DFT results

gaseous Nb(OEt)4, name: tetraethoxoniobium
functional: ωB97M-V//ωB97X-D3(BJ)
cation relaxation energy (E$_{relaxed}$ − E$_{neutral}$ geometry): -1.29 eV

Ti2Rh [I4/mmm]
functional: RPBE + Boltzmann transport
remark: the same calculation in r2SCAN missed its lab check
electron mean free path λ along a at 295 K, from the ρλ product and the phonon-limited resistivity: 13.8 nm
c-axis electron mean free path at 295 K, ρλ/ρ$_{ph}$: 12.4 nm
current-weighted electron MFP along a at 295 K: 14.4 nm
electron mean free path along [001], weighted by contribution to the current, at 295 K: 13.7 nm

gas-phase reaction Ga(nBu)Cl2 → GaHCl2 + C4H8, C4H8: 1-butene
functional: CCSD(T)//PBE0-D3(BJ)
remark: the same calculation in ωB97M-V missed its lab check
ΔH‡ (298 K), one step: 175.9 kJ/mol

amorphous InGaZnO4, O atom (bonded to 1 In and 2 Ga; 3.90 Å from the defect) at an O vacancy (charge +2; the missing O was bonded to 1 In, 2 Ga and 1 Zn; nearest metals In at 2.3 Å, Zn at 2.3 Å, Ga at 2.4 Å, Ga at 2.7 Å and Ga at 2.9 Å)
functional: r2SCAN
remark: such values missed their lab check; a learned potential made the glass; includes a lasting rearrangement of the glass
oxygen-17 quadrupolar coupling C_Q: 5.55 MHz
EFG asymmetry parameter η: 0.02

the gas-phase reaction Zr(NHiPr)(NMe2)3 → Zr(NH2)(NMe2)3 + propene
functional: transition-state theory on r2SCAN-D4//PBE0-D3(BJ)
remark: not checked against measurements
log10(k∞/s⁻¹) at 200 °C: -16.8
log10(k∞/s⁻¹) at 300 °C: -11.6
log10(k∞/s⁻¹) at 400 °C: -7.9

perovskite KNbO3, (001) film at 0% biaxial strain, space group R3m
functional: r2SCAN+rVV10
remark: not checked against measurements
O contribution to the valence band maximum: 1
relative contribution of Nb orbitals to the CB edge: 0.84
relative contribution of O orbitals to the CB edge: 0.15

free-standing (011) slab of monoclinic (P21/c) Hf$_{0.5}$Zr$_{0.5}$O$_{2}$ with 8 cation layers, layered Hf/Zr ordering, 2 adsorbed H$_{2}$O per face, 38 Å² surface cell
functional: one-shot HSE06 on r2SCAN+rVV10 orbitals and geometries
remark: not checked against measurements; sensitive to the arrangement of H; the k-mesh can miss a band edge
ionisation energy on the higher-vacuum-level side: 7.60 eV
IP (surface with the lower vacuum level): 7.48 eV
electron affinity E$_{ea}$ of the termination with the higher vacuum energy: 2.02 eV
electron affinity relative to the lower of the film's two vacuum levels: 1.89 eV
computed VBM–CBM gap (counting any surface states): 5.6 eV

electron-impact polar dissociation of Rh(PH$_{3}$) gas to Rh⁻ + PH$_{3}$⁺
functional: B2GP-PLYP-D3(BJ)//ωB97X-D3(BJ)
remark: not checked against measurements; an atom's spin-orbit lowering may be too small
thermochemical threshold at 0 K: 10.72 eV

TiCl4 adsorbed on fluorinated MgO(111), with 13.1 bridging F per nm², coverage 1.09 × 10¹⁴ cm⁻², molecular state
functional: r2SCAN+rVV10
remark: not checked against measurements
E$_{ad}$ (negative values indicate attraction to the surface): -0.35 eV

defect complex of an oxygen vacancy and an added nitrogen atom near the a-Al$_{2}$O$_{3}$/a-SiO$_{2}$ heterointerface, z = 0.6 Å into amorphous Al$_{2}$O$_{3}$, with z = 0 at interface 1
functional: HSE06
remark: one site in one model; not checked against measurements
defect passivation energy, N$_{2}$ molecule reference, mid-gap Fermi level of amorphous Al$_{2}$O$_{3}$ (negative = energy released): 0.19 eV
reaction energy for passivating the defect with NH$_{3}$ and liberating 3/2 H$_{2}$, Fermi level at the middle of the amorphous Al$_{2}$O$_{3}$ band gap (exothermic negative): 1.31 eV

reaction EtCpH* → (EtCp)* + H* on Ni-terminated δ-Ni2Si(100) (axes b < a < c), EtCpH: 1-ethylcyclopentadiene
functional: r2SCAN+rVV10//rev-vdW-DF2
remark: the same calculation in rev-vdW-DF2 missed its lab check
activation energy from the adsorbed reactant: 0.80 eV
E$_{TS}$ − E(gas-phase reactant): -1.69 eV

fluorinated wurtzite ZnO(0001) (5.6 bridging F/nm²) after substitution of 3.7 O/nm² by 2 F each, reaction O(surface) + 2 HF(g) → 2 F(surface) + H2O(g), 1.08 nm² supercell
functional: rev-vdW-DF2//r2SCAN+rVV10
remark: not checked against measurements; the polar slab has an unscreened field
integral reaction energy at this coverage, averaged from zero coverage: -1.45 eV
average ΔE of reaction over the coverage range from 2.8 per nm² to the present coverage: -1.34 eV

dissociative electron attachment to gas-phase LaCl$_{3}$(NH$_{3}$) yielding Cl⁻ and LaCl$_{2}$(NH$_{3}$)
functional: B2GP-PLYP-D3(BJ)//ωB97X-D3(BJ)
remark: not checked against measurements
thermochemical threshold at 0 K: 2.08 eV

Ru [P63/mmc], interstitial Cl
functional: PBEsol + defect scattering theory
average residual resistivity per at.% over crystal directions, dilute limit: 9.01 μΩ cm per at.%

BN [F$\bar{4}$3m], sodium substitutional on boron
functional: r2SCAN
remark: the spin is unsure; this charge state isn't settled
Na local moment for q = 0 (PAW sphere): 0.04 Bohr magnetons

elementary step *Al(N(CH$_{3}$)$_{2}$)Cl → *Al(N(CH$_{3}$)$_{2}$) + *Cl on the Al termination of RuAl(100)
functional: rev-vdW-DF2
remark: this method puts whole depositions too far uphill
Δ$_{r}$E for separately adsorbed species: 0.20 eV